{"compound": "CsBeUS4", "space_group": "P2_1/m", "method": "r²SCAN+rVV10 shifted to the HSE06 gap", "refractive index at long wavelengths": 2.81, "electronic permittivity": 7.91, "refractive index at 589 nm": 2.92, "birefringence at long wavelengths": 0.626, "birefringence at 589 nm": 0.469, "onset of direct absorption at 1 per μm [eV]": 1.05}
{"compound": "LaGeF", "space_group": "Cmcm", "method": "r2SCAN meta-GGA", "plasma frequency [eV]": 1.87, "rms Fermi velocity [×10⁵ m/s]": 3.55, "resistivity times mean free path [×10⁻¹⁶ Ω m²]": 56.0, "lowest plasma frequency [eV]": 0.54, "highest plasma frequency [eV]": 2.43, "resistivity times mean free path along best axis [×10⁻¹⁶ Ω m²]": 37.6}
{"compound": "C7H6ClNO3S", "space_group": "P2_1/c", "method": "r²SCAN+rVV10", "nearest neighbours (C–H) [Å]": 1.08, "nearest neighbours (O–N) [Å]": 1.23, "nearest neighbours (C–C) [Å]": 1.38, "nearest neighbours (O–S) [Å]": 1.49, "nearest neighbours (C–Cl) [Å]": 1.77}
{"compound": "CmH2I", "space_group": "R-3m", "method": "r²SCAN+rVV10", "sizes of spin moments (with spin-orbit coupling, Cm) [μB]": 6.13}
{"compound": "Ti6CN", "space_group": "C2/m", "method": "r2SCAN meta-GGA", "states at the Fermi level per eV per atom of its element (Ti 3d)": 0.80, "states at the Fermi level per eV per atom of its element (C 2p)": 0.079, "states at the Fermi level per eV per atom of its element (N 2p)": 0.047}
{"compound": "YFe2B2", "space_group": "P-1", "method": "r2SCAN meta-GGA", "shear modulus [GPa]": 75.4, "Young's modulus [GPa]": 187, "Poisson ratio": 0.24, "density [g/cm³]": 5.93, "hydrostatic bulk modulus [GPa]": 117, "universal anisotropy index": 0.96}
{"compound": "YSc2SnC", "space_group": "P4/mmm", "method": "r2SCAN meta-GGA", "plasma frequency [eV]": 2.96, "rms Fermi velocity [×10⁵ m/s]": 3.68, "resistivity times mean free path [×10⁻¹⁶ Ω m²]": 21.1, "lowest plasma frequency [eV]": 2.94, "highest plasma frequency [eV]": 2.97, "resistivity times mean free path along best axis [×10⁻¹⁶ Ω m²]": 20.6}
{"compound": "V4Ga2N", "space_group": "I4_1/amd", "method": "r2SCAN meta-GGA", "electrons per atom (filled shells, V 3d)": 3.9, "band centre from the Fermi level (filled shells, V 3d) [eV]": -1.98, "electrons per atom (filled shells, Ga 4s)": 1.1, "band centre from the Fermi level (filled shells, Ga 4s) [eV]": -7.46, "electrons per atom (filled shells, Ga 4p)": 2.5, "band centre from the Fermi level (filled shells, Ga 4p) [eV]": -3.40}
{"compound": "PrGeBO5", "space_group": "P31", "method": "r2SCAN meta-GGA", "electron density of states mass [m_e]": 0.53, "effective density of conduction states at 300 K [per cm³]": 9.6e+18, "distance to the next conduction band [eV]": 1.03, "hole mass [m_e]": 3.2, "hole density of states mass [m_e]": 5.1, "effective density of valence states at 300 K [per cm³]": 2.9e+20}
{"compound": "Ca4Bi2O", "space_group": "P2_1/m", "method": "r²SCAN+rVV10", "electron density of states mass [m_e]": 0.13, "effective density of conduction states at 300 K [per cm³]": 1.2e+18, "distance to the next conduction band [eV]": 0.17, "hole mass [m_e]": 0.39, "hole density of states mass [m_e]": 0.59, "effective density of valence states at 300 K [per cm³]": 1.1e+19}
{"compound": "LaPdF6", "space_group": "Fm-3m", "method": "r2SCAN meta-GGA", "mean Bader basin volume (La) [Å³]": 19.6, "mean Bader basin volume (Pd) [Å³]": 12.2, "mean Bader basin volume (F) [Å³]": 17.0}
{"compound": "VNi14Pt", "space_group": "P4/mmm", "method": "r2SCAN meta-GGA", "volume [Å³ per atom]": 11}